Within HSE, the B–Al complex (BSi–AlSi) in 4H-carborundum (4H polytype, charge -1, spin 1/2, on the hexagonal site of Si and the quasi-cubic site of Si, about Cs symmetry, nucleus: C with 3 Si at 1.86 Å, with the most spin) is found to have a ¹³C Fermi contact term a of 88.5 MHz, a ¹³C anisotropic hyperfine parameter b (A∥ = a + 2b) of 55.3 MHz, a local spin population from Voronoi analysis of 0.622 electrons, a s-projected spin magnetization within the atom's PAW sphere of 0.023 electrons and a l = 1 component of the spin population in the atom's PAW sphere of 0.314 electrons.